crystal; space group; system; method; remark; result
Cu3GaAl2Se6; C2; As substituting for Se (site 4 of 6), 1 in 12; LDA; doubtful: it includes the strain energy of another functional's geometry; ΔE_sub 1.30 eV
MnPd4; I4/m; (110) surface, 4.3 Å film; N12; not the ground state; net magnetic moment μ 0.99 Bohr magnetons per atom
AlCoMn2Sc2; #12; -; PBEsol; -; "density ρ 5.575 g/cm^3; mean nearest-neighbor separation 2.538 angstrom; length of lattice vector a 8.797 angstrom; cell length b 4.694 angstrom; lattice parameter c 4.996 angstrom; angle β between the conventional lattice vectors a and c 124.4 °"
Nb2Rh9Sc; #123; N_i^0, 48 atoms per supercell, pure elements as reference; HSE06; doubtful: it includes the strain energy of another functional's geometry; formation energy 0.19 eV
CaMg5Al2; C2/m; -; PET-OMat-S (machine-learned potential); -; volume per atom 23.0 Å³ per atom
Ba2Cd; I4/mmm; (110) surface, 14.8 Å film; HISS; -; work function 2.53 eV
RbKBi2O4; C2; (100) surface, 13.1 Å film; HISS+SOC; -; computed E_gap 3.41 eV
BNbV; #139; (100)-oriented surface, 8.2 Å thick layer; r2SCAN; -; "mean nearest-neighbor separation 2.316 angstrom; z_max − z_min of the slab's atomic positions 6.909 angstrom; smallest interatomic separation 2.175 angstrom"
Co2Ga5Hf; #139; -; MACE-MPA-0 (machine-learned potential); -; lowest zone-center optical phonon frequency (negative if imaginary) 80.84 cm^-1
NpCu2Ge2; I4/mmm; (100) surface, 8.0 Å film; PBEsol; doubtful; γ_surf 1.72 J m⁻²
O8SiTi3; #10; V_Ti^0 (site 1 of 2), 48 atoms per supercell, pure elements as reference; MACE-MPA-0 (machine-learned potential); -; formation energy 12.77 eV
As2Ni3Sb2; #14; (010)-oriented surface, 15.9 Å thick layer; HSE06; -; work function 4.82 eV
Cl6Na2SnSr; #146; K_Na (site 1 of 2), 1 of 8 replaced; r2SCAN; -; ΔE_sub -0.18 eV
S8Ta2VW; #187; -; TM; -; "spin polarisation in the vicinity of the Fermi level -12.87 %; max. atomic spin moment ms 0.896 μB"
C2InMgZr4; #187; Zn_In, 1 of 4 replaced; r2SCAN; -; mean density of states in a window of roughly ±0.4 eV centred on EF 0.558 states/eV per atom
BGa4In2P7; #8; Pb_In (site 2 of 2), 1 of 4 replaced; WC; doubtful: it includes the strain energy of another functional's geometry; ΔE_sub 1.75 eV